Computed values

## WVO4 (Cmmm)
PBE results
average volume per atom: 10.9 Å³ per atom

## Ca6SiGeN2 (Fm-3m)
MACE-MPA-0 (machine-learned potential) results
bulk modulus K: 46 GPa

## NbWS4 (P-6m2), at p = 1 GPa
GFN1-xTB (tight binding) results
theoretical band gap: 0.00 eV

## WMoO5 (Amm2), ε_biax = +2.4% in the (001) plane
r2SCAN results
distance from oxygen to the furthest atom in its first coordination sphere: 2.480 Å
lattice strain Δd/d0 of the (001) planes: -1.270 %